amorphous aluminum silicon oxynitride (Al0.62Si0.38O0.676N0.676)
functional: r2SCAN+rVV10
remark: a learned potential made the glass
k_min(300 K) in the Cahill-Pohl model: 1.5 W/mK
Cahill minimum lattice thermal conductivity κ_min at high temperature: 2.1 W/mK
longitudinal speed of sound: 8.76 km/s
transverse sound velocity v_t: 5.03 km/s